MnIr2Zn [Fm-3m] by r2SCAN → interband imaginary permittivity ε″ at 0.5 eV 30, interband imaginary permittivity ε″ at 0.75 eV 28, interband imaginary permittivity ε″ at 1 eV 39, interband imaginary permittivity ε″ at 1.25 eV 32, interband imaginary permittivity ε″ at 1.5 eV 34, interband imaginary permittivity ε″ at 2 eV 27
Rb6Zn4Sn5S17 [I-4m2, tetragonal] by r2SCAN+rVV10 → E_form -1.0 eV per atom